First-principles data

Compound	Space group	System	Functional	Remark	Result
Sc2Y2CSb2	I4/mmm	(100) surface, 8.9-Å-thick slab	r2SCAN meta-GGA	-	specific surface energy 1.12 J m-2
ordered CsSrAs0.5Sb0.5	P4mm	-	r2SCAN meta-GGA	-	unit-cell parameter a 5.592 Å; c 8.623 Å
Ag8P	I4/mmm	-	HSE06 hybrid DFT	doubtful: it includes the strain energy of another functional's geometry	E_form 0.09 eV atom⁻¹
TiNi6Ge	P4/mmm	neutral Ni vacancy (next to 4 Ge and 8 Ni), 32-atom cell	DFT (PBEsol)	-	mean density of states in a window of roughly ±0.4 eV centred on EF 0.566 states/eV per atom
Zn7Pd	Fm-3m	Co-on-Pd substitution, 1-in-4 replacement	optB88-vdW	doubtful: it includes the strain energy of another functional's geometry	energy of substitution 0.91 eV
ordered Ba0.5Sr0.5CaZnN2	Amm2	-	HSE06 hybrid DFT	-	aggregate shear-wave velocity VS 2.659 km s⁻¹; Debye temperature ΘD from the average sound velocity 333.3 K
Ca2SCl2	R-3m	O-on-S substitution, 1-in-7 replacement	GW (G₀W₀@r2SCAN)	-	computed maximum bandgap in the neighbourhood of the Fermi energy 6.298 eV; computed energy gap between occupied and unoccupied states 6.298 eV
GeSe2	I-42d	Sc-on-Ge substitution, 1-in-10 replacement	DFT (PBEsol)	doubtful: the moment doesn't fit the electron count, so bands are partly filled on this k-mesh	total magnetization of the cell 0.783 Bohr magnetons; largest local magnetic moment (spin contribution) 0.028 Bohr magnetons